| Compound | System | Functional | Remark | Et − Ev (+1/0), a-InGaZn4O7 [eV] |
|---|---|---|---|---|
| N on O's site near the interface of amorphous Al2O3 on amorphous InGaZn4O7 | 6.4 Å into the amorphous InGaZn4O7 from interface 1 | HISS | one site in one model; a metastable level in HSE06; the glass itself may hold the carrier; includes a wider rearrangement of the stack; the same calculation in HSE06 missed its lab check | 2.55 |
| V_O defect in the interface region of a-HfO2 on a-InGaZn4O7 | 2.0 Å into the amorphous InGaZn4O7 from interface 2, at a site bonded to 1 Ga + 1 In + 2 Zn | HISS | one site in one model; a metastable level in HSE06; the glass itself may hold the carrier; includes a wider rearrangement of the stack; not converged with the cell's size; the same calculation in HSE06 missed its lab check | 2.44 |